AsS₃Tl₃ (R3m), (0001)-plane biaxial strain: +1.6% by HSE06@PBE => calculated direct gap Eg,dir 1.305 eV
AgNi₂Pb (I4/mmm) by r2SCAN => calculated band gap Eg 0.00 eV
CsLiTeBr4Cl2 (C2), at 2 GPa by HSE06 => calculated band gap Eg 3.25 eV
GaIr₄La₂Sn₃ (P-4m2) by r2SCAN => DOS within ~0.2 eV of EF 0.636 states/eV per atom